With PBEsol ΔSCF on r2SCAN geometries, we obtain for the gold interstitial in zinc-blende gallium arsenide (charge +1, atom: Au with 3 Ga at 2.54 to 2.56 Å and 3 As at 2.55 Å, part of the defect) (remark: such values missed their lab check, which had only other elements; one k-point can split like atoms by about 0.3 eV; the frozen core may make Au's shifts too large) an Au 4f BE shift referenced to the gold-on-gallium defect with charge -2 of 2.16 eV.
With harmonic transition-state theory on r2SCAN+rVV10//rev-vdW-DF2, we obtain for the conversion of cyclo[CH(CH3)CH2N(CH3)2SiHO]* into SiHOCH(CH2N(CH3)2)(CH3)* on nickel(111) (remark: the same calculation in rev-vdW-DF2 missed its lab check on barriers; only an estimate, as no saddle converged) a log10 of the rate constant of the forward reaction in s⁻¹ at 200 °C of 8.9, a log10 of the rate constant of the forward reaction in s⁻¹ at 300 °C of 9.6, a log10 of the rate constant of the forward reaction in s⁻¹ at 400 °C of 10.1 and a log10(k_−1/s⁻¹), reverse step, T = 300 °C of 11.3.
Calculations on reaction of aqueous F⁻ with the B(NH2)2–NHB(NH2)2 cluster (BN model) breaking the B–N bond (3 additional explicit H₂O, etchant at 1 mol L⁻¹, associative reaction path) with ωB97M-V/SMD//B3LYP-D4 (remark: this method missed its lab check) yield a gas-phase electronic term ΔE‡_gas of the Gibbs energy of activation at 25 °C of 169.5 kJ mol⁻¹, a continuum solvation contribution to ΔG‡ at 25 °C of -117.1 kJ mol⁻¹, a vibrational zero-point term in the activation Gibbs energy at T = 25 °C of 8.8 kJ mol⁻¹, a ΔH‡_thermal (25 °C, excl. ZPE) of -4.9 kJ mol⁻¹ and a −TΔS contribution to ΔG‡ at 25 °C of 63.9 kJ mol⁻¹.
Calculations on the gas-phase reaction Sr(OAc)2 → Sr(OAc) + OAc with a collision-limit estimate on CCSD(T)//PBE0-D3(BJ) (remark: not checked against measurements; the program warned about an electronic state) yield an upper bound on log10(k∞/s⁻¹) at 200 °C of -40.1, an upper bound on log10(k∞/s⁻¹) at 300 °C of -29.7 and an upper bound on log10(k∞/s⁻¹) at 400 °C of -22.4.